First-principles data

Crystal & Case & Functional & Remark & Result \\
\hline
reaction Mo(CH2CHCH2)Cp(CO)2* + O* → Mo(CH2CCH2)Cp(CO)2* + OH* on Mo(321) precovered with 10.8 O per nm² & in-plane cell area 1.67 nm² & harmonic transition-state theory on rev-vdW-DF2 & this method missed its lab check on clean surfaces' barriers; an adsorbed state may be short-lived; it may split as it lands; the barrier may be far too high, as the path may not begin at the reactant's lowest pose; may be too fast, as any rise to the separated fragments isn't counted & log₁₀(k$_1$/s⁻¹), forward step, per site with θ = 1 for each adsorbed reactant, T = 200 °C -16.0; log₁₀(k$_1$/s⁻¹), forward step, per site with θ = 1 for each adsorbed reactant, T = 300 °C -11.5; log₁₀(k$_1$/s⁻¹), forward step, per site with θ = 1 for each adsorbed reactant, T = 400 °C -8.4 \\
bond-breaking step RuCl4* → RuCl3* + Cl* on zinc-precovered ruthenium (0001), 15.7 Zn nm⁻² & slab cell with a surface area of 1.02 nm² & harmonic transition-state theory on optB88-vdW//rev-vdW-DF2 & the same calculation in rev-vdW-DF2 missed its lab check on clean surfaces' barriers; may be too fast, as any rise to the separated fragments isn't counted & log10 of the forward rate constant in s⁻¹ at 200 °C 7.3; log10 of the forward rate constant in s⁻¹ at 300 °C 8.4; log10 of the forward rate constant in s⁻¹ at 400 °C 9.2; log10 of the reactive sticking probability at 300 °C 0.0 \\